Simulation summary

Task: estimate the r2SCAN+rVV10 result for tetragonal double perovskite Sr2CdWO6.
Answer: net magnetic moment 0.0 μB/atom

Q: What does r2SCAN+U give for CaSnO3 (space group R-3)?
A: The net magnetic moment is 0.0 μB/atom.

Q: What does DFT (r2SCAN) give for Na8Cd3S7 (space group R3)?
A: The net magnetic moment is 0.0 μB/atom.

Q: What does DFT-PBE give for double perovskite Ca2FeOsO6?
A: The net magnetic moment is 0.2 μB/atom.

Q: What does r2SCAN+rVV10 give for K3H(BH4)2 (space group P-3m1)?
A: The net magnetic moment is 0.0 μB/atom.

Q: What does r2SCAN+D4 give for Mo2TeBr5 (space group C2/m)?
A: The net magnetic moment is 0.0 μB/atom.

Task: estimate the DFT (r2SCAN) result for SrP2O6 (space group Fdd2).
Answer: net magnetic moment 0.0 μB/atom

Task: estimate the r2SCAN+rVV10 result for Cs2ReCl4F2 (space group C2/m).
Answer: net magnetic moment 0.0 μB/atom

Task: estimate the DFT (r2SCAN) result for LiEuAlH6 (space group F-43m).
Answer: net magnetic moment 0.8 μB/atom

Task: estimate the DFT (r2SCAN) result for SrCd2 (space group P6_3/mmc).
Answer: net magnetic moment 0.0 μB/atom

Q: What does DFT (r2SCAN) give for Na2CaHfF8 (space group I-4)?
A: The net magnetic moment is 0.0 μB/atom.

Task: estimate the HSEsol result for stannite Cu2ZnSiTe4.
Answer: net magnetic moment 0.0 μB/atom